[DFT (PBEsol)] polar orthorhombic (Pca21) HfO2 with Ca on 3.12% of the cation sites and compensating vacancies on 1.56% of the O sites, (111) film at -1% biaxial strain, one quasi-random Hf31CaO63 cell, uniform polarization reversal with the polar and spacer layers swapping roles (remark: not checked against measurements): ferroelectric switching barrier = 69.2 meV per formula unit, energy of the switched state referenced to the as-built state, dopants staying on the same sites = 23.0 meV per formula unit, Ps = ΔP/2 along the c axis = 52.1 μC cm⁻²
[rev-vdW-DF2] CH3OH adsorbed on the Mo(110) surface (remark: this method missed its lab check): chemisorption or physisorption energy (negative if bound) = -0.84 eV, ΔEf (vs. CH4(g), H2O(g), H2(g)) = 0.33 eV
[r2SCAN+rVV10 on rescaled rev-vdW-DF2 geometries] interstitial P in the subsurface of Si-terminated CoSi2(111), 2.0 P atoms/nm², most stable site 2.58 to 5.16 Å deep (remark: the same calculation in rev-vdW-DF2 missed its lab check on pure metals; the thin clean slab is slightly more stable with its upper planes slid; metastable, as a structure with a displaced host atom lies over 1 eV lower): energy of absorption per P atom from PH3 gas with release of 3/2 H2 gas (negative if exothermic) = 3.02 eV, ΔE relative to on-surface P = 3.57 eV
[DFT (r2SCAN)] In-Ga-Zn oxide (amorphous, 5:1:3 metal atomic ratio), O atom (bonded to 4 Zn at 1.92 to 2.03 Å), defect-free, quenched sample 4 (remark: such values missed their lab check; a learned potential made the glass): electric quadrupole coupling constant C_Q of the O-17 nucleus = 1.66 MHz, EFG asymmetry parameter η = 0.40
[r2SCAN-D4//ωB97X-D3(BJ)] gaseous Ta(NtBu)H, name: (tert-butylimido)hydridotantalum (remark: not checked against measurements; lacks the spin-orbit correction): vertical electron detachment energy of the anion = 1.04 eV
[r2SCAN+rVV10] a-Al2O3 slab with 7.2 surface OH per nm², reaction O-H* + BuCHCH2 → O-(BuCHCH2·H)* (BuCHCH2 = 1-hexene), 1.11 nm² cell (remark: not checked against measurements; one patch of a glass that a learned potential made; the slab has a lower form): adsorbed-product state energy with respect to the isolated reactants = -1.01 eV
[ωB97M-V/SMD//B3LYP-D4] Si(NH2)2(OH)-NHSiH3 cluster model of silicon nitride at the third transition state of HF-mediated Si–N bond hydrolysis in water, 3 further explicit waters, etchant at 1 mol/L, associative path; at this point: 2 H transfers: Si-N WBO (bond to leaving group) = 0.58, net atomic charge of the silicon centre from intrinsic atomic orbitals = 1.77 e, net atomic charge of the leaving N from IAO population analysis = -1.08 e
[r2SCAN+rVV10] CO2 adsorbed on bare TiN(111), ending in Ti, coverage 1.08 per nm², intact (remark: the slab's magnetism is unchecked; the slab's magnetism is probably much exaggerated; at best metastable, as a reacted form is lower in r2SCAN+rVV10): deformation energy of the surface = 0.22 eV, E_def(adsorbate) = 5.16 eV, interaction energy of the deformed adsorbate and surface = -8.72 eV, adsorption energy contribution from nonlocal vdW correlation = -0.25 eV, ΔE_ZPE on adsorption = -0.03 eV, ω_max of the adsorbate (harmonic) = 1056 cm⁻¹
[r2SCAN with semicore states] In-Ga-Zn oxide (amorphous, 3:1:2 metal atomic ratio), In atom (bonded to 5 O at 2.08 to 2.23 Å) (the higher in coupling of 2 such), defect-free, quenched sample 1 (remark: such values missed their lab check, which had only other elements; a learned potential made the glass): ¹¹⁵In quadrupolar coupling constant C_Q = 286 MHz
[HSE06-D3(BJ)//r2SCAN+rVV10] fluorinated wz-ZnO(10-10), 11.9 F nm⁻², ligand transfer F* + Zn(C2H5)2 → C2H5* + ZnF(C2H5), which hands C2H5 to a top Zn atom (originally bonded to 4 F and 1 O), 1.34 nm² cell (remark: r2SCAN+rVV10 missed its lab check on barriers; other bonds change too; the saddle may be that of another motion; the surface is metastable, as it has a lower form): transition state energy with respect to the separated reactants = -0.42 eV, Ea,rev (from an intermediate) = 0.11 eV
[RPBE on rescaled rev-vdW-DF2 geometries] substitutional O at the Al site 2.5 Å below the Al/Sc-terminated Al3Sc(111) surface, O relaxes off the site (remark: the same calculation in rev-vdW-DF2 missed its lab check on pure metals; metastable, as the impurity lies lower away from the site): formation energy of substitutional O on the Al site relative to H2O(g) − H2(g) and Al(s) = 0.64 eV, energy change on moving the impurity to this site from an equivalent site 4.9 Å below the surface = -0.15 eV
[harmonic transition-state theory on optB88-vdW//rev-vdW-DF2] reaction H2* + Cl* → HCl* + H* on Si-terminated C54-TiSi2(111) (remark: the same calculation in rev-vdW-DF2 missed its lab check on barriers; DFT didn't follow the whole path): log10 k_fwd (s⁻¹ per site, unit coverages) at 200 °C = 0.0, log10 k_fwd (s⁻¹ per site, unit coverages) at 300 °C = 1.6, log10 k_fwd (s⁻¹ per site, unit coverages) at 400 °C = 2.8, base-10 logarithm of the per-site reverse rate constant in s⁻¹ at 300 °C and unit coverages = 9.3
[scalar-relativistic r2SCAN] pair of neutral Ca and La atoms in vacuum, lowest electronic state found, relative to the separate atoms (remark: not checked against measurements; r2SCAN's free La atom has a configuration that isn't the lowest in CCSD(T)): interatomic potential at 1.6 Å = 18.82 eV, interatomic potential at 1.8 Å = 8.774 eV, interatomic potential at 2 Å = 3.795 eV, interatomic potential at 2.2 Å = 1.472 eV, interatomic potential at 2.4 Å = 0.391 eV, interatomic potential at 2.6 Å = -0.261 eV
[DFT (r2SCAN)] V_O in a-InGaZnO4 (cooling rate 3 K/ps), mean over sites (remark: a learned potential made the glass; probably too shallow; leaves out levels buried in the valence band, so may be too shallow; some of its traps are shallow in r2SCAN, and may ionise in a larger cell): EKS − E_CBM for the filled defect level, q = 0 = -0.84 eV
[PBEsol + Boltzmann transport with a constant mean free path] CsC8 (P6/mmm), r2SCAN structure (remark: the same calculation in r2SCAN missed its lab check; so anisotropic that a polycrystal's value can lie far from the mean): initial slope dρ_H/dB of the ordinary Hall resistivity for B ∥ a at 295 K (negative if electron-like) = -8.56 ×10⁻¹⁰ m³/C, low-field ordinary Hall coefficient RH at 295 K for B ∥ c = 1.11 ×10⁻¹⁰ m³/C, 295 K ordinary Hall coeff. (low field, avg. over directions, − for electrons, + for holes) = -5.34 ×10⁻¹⁰ m³/C
[DFT (r2SCAN)] H in the core of the Σ13 (320)[001] STGB in FCC Cu, interstitial, 1.45 solute atoms per nm²: nearest-neighbor H-Cu distance (shortest) = 1.84 Å, Q_Bader of solute H = -0.29 e, normal expansion relative to the clean grain boundary = 0.03 Å
[DFT (LDA)] Al0.75Sc0.25N:Y (8.33 cat%), layered hexagonal structure with the layers fixed flat, stress-free, one quasi-random Al32Sc12Y4N48 cell (remark: the same calculation in HSE06 missed its lab check): calculated E_gap (counting any defect levels) = 1.50 eV
[harmonic transition-state theory on r2SCAN+rVV10//rev-vdW-DF2] the reaction CH3CC* → CH2CC* + H* on W(110) (remark: the same calculation in rev-vdW-DF2 missed its lab check on barriers): log10 k_fwd (s⁻¹) at 200 °C = 6.4, log10 k_fwd (s⁻¹) at 300 °C = 7.6, log10 k_fwd (s⁻¹) at 400 °C = 8.3, base-10 logarithm of the per-site reverse rate constant in s⁻¹ at 300 °C and unit coverages = 7.1
[hybrid DFT (HSE06)] 3C-SiC (F-43m), La on C's site (remark: not checked against measurements): lowest stable net charge = 0.00 e
[optB88-vdW//rev-vdW-DF2] loss of one H atom from adsorbed CH2 to the surface, forming CH* and H*, on Si-terminated WSi2(112) in the tetragonal phase (remark: the same calculation in rev-vdW-DF2 missed its lab check; the surface itself rearranges): forward barrier Ea,fwd, referenced to the adsorbed reactant = 0.77 eV
[RPBE + Boltzmann transport with electron-phonon scattering] Li2AuSn (F-43m) (remark: the same calculation in r2SCAN missed its lab check on Hall coefficients for a constant mean free path): ordinary RH at 295 K (low-field limit, negative if electron-like) = 2.38 ×10⁻¹⁰ m³/C, phonon-limited μH(295 K) = 18 cm2/V·s
[r2SCAN + transition-state theory] interstitial H in amorphous In-Ga-Zn oxide (In:Ga:Zn = 3:1:1), 168-atom sample no. 1 (remark: a learned potential made the glass; the activation energy is too high, to judge by measurements): log10(D [cm²/s]) (q = +1, T = 100 °C) = -18.2, log10(D [cm²/s]) (q = +1, T = 200 °C) = -14.6, log10(D [cm²/s]) (q = +1, T = 300 °C) = -12.3, log10(D [cm²/s]) (q = +1, T = 400 °C) = -10.7
[rev-vdW-DF2//r2SCAN+rVV10] Si(100)-(2×1):H with one H per dimer atom, (benzene)(1,3-cyclohexadiene)ruthenium adsorbed, 1.18 nm² cell (remark: not checked against measurements): energy change on adsorption of the intact molecule (negative if bound) = -0.55 eV
[ωB97M-V without VV10//ωB97X-D3(BJ)] gaseous TeCl, name: tellurium monochloride (remark: not checked against measurements): orientationally averaged static electronic polarizability = 7.99 Å3
[TASK on r2SCAN geometries] Nb-doped InGaZnO4 (R3m, 25% of Zn sites substituted, 3.1×10²¹ cm⁻³), crystal with Ga and Zn in separate layers, periodic array of neutral dopants, at the undoped r2SCAN lattice, no spin-orbit coupling (remark: the same calculation in HSE06 missed its lab check): optical effective mass along the c axis (undoped host, rigid bands, same electron concentration) = 1.07 m0, basal-plane (⊥ c) electron conductivity mass of the pristine host under equivalent rigid-band n-type doping = 0.549 m0
[r2SCAN on r2SCAN+rVV10 geometries] a free-standing (100) film of 6 cation layers cut from polar orthorhombic (Pca21) Hf0.5Zr0.5O2, polar axis c, Hf and Zr in alternate planes, 1×2 cell, bare, doped with 2 La for Hf and 1 O vacancy per 51 Å² cell, dopants in the second cation layer at the face with the lower vacuum level before doping (remark: not checked against measurements): La solution energy with hexagonal La2O3 as reactant and monoclinic HfO2 as product = 0.745 eV per La, vacuum-level shift on doping at the face where the level was initially higher minus that at the face where it was initially lower = 0.88 eV
[ωB97M-V//r2SCAN+rVV10] amorphous Si3N4 with 4.3 NH2 and 4.3 NH per nm², reaction [C4H7O2]* + HfCl4 → Cl* + [C4H7O2]HfCl3 at a full inhibitor layer of butanoic acid (bound by nPrCOOH + NH2* → C4H7O2* + NH3; 4.3 per nm²), less one molecule per cell,, 1.16 nm² cell (remark: not checked against measurements; an unconfirmed saddle; its edge-sharing tetrahedra may be unusually reactive; one patch of a glass that a learned potential made; the slab has a lower form): ETS relative to the separated reactants = 0.31 eV, transition-state energy relative to the adsorbed state = 1.97 eV
[r2SCAN+rVV10] perovskite BaZrO3, stress-free, space group I4/mcm, pseudocubic axes a ≤ b ≤ c (remark: not checked against measurements; its symmetry isn't settled): mean angle subtended at a shared anion by adjacent octahedral cations = 176.5 degrees
[LAK on r2SCAN geometries] amorphous In-Ga-Zn oxide (In:Ga:Zn = 4:1:1), O atom (bonded to 3 In and 1 Ga; 2.66 Å from the defect) at an O vacancy holding one H (charge +1; as H on metal; the missing O was bonded to 2 In, 1 Ga and 1 Zn; nearest metals Ga at 2.0 Å, Zn at 2.2 Å, In at 2.4 Å, In at 2.6 Å and In at 2.8 Å) (remark: such values missed their lab check; a learned potential made the glass; the sign means little, as η is near 1): electric quadrupole coupling constant C_Q of the O-17 nucleus = -1.67 MHz
[r2SCAN+rVV10//rev-vdW-DF2] solid Mo(C6H9)(C5H5)(CO)2 (C6H9 has SMILES C1=CCCC[CH-]1), molecular crystal, space group P21/c, 4 formula units per primitive cell, hypothetical packing copied from the Cr analogue (remark: the same calculation in rev-vdW-DF2 missed its lab check on differences between like compounds): E_sub (no ZPE or thermal corrections) = 113.3 kJ mol⁻¹, estimated sublimation enthalpy ΔH_sub at 298 K (static ΔE_sub − 2RT) = 108.4 kJ mol⁻¹
[CCSD(T)//ωB97X-D3(BJ)] dissociative ionization of gas-phase RuO2Br by electron impact to give RuOBr⁺ + O + 2e⁻ (remark: not checked against measurements; some of this molecule's thresholds have a large triples correction; a ground state's spin is unsure): thermochemical threshold at 0 K = 14.10 eV
[B3LYP-D4/C-PCM] the second transition state in the aqueous cleavage of the Si-N bond of Si(OSiH3)2(OH)-NHSiH3 (a cluster model of silicon oxynitride) by HF2⁻, 3 further explicit waters, etchant at 1 mol/L, associative path; at this point: Si-N breaks: Si–N(leaving group) distance = 2.534 Å, imag. freq. (abs. value) = 141 cm⁻¹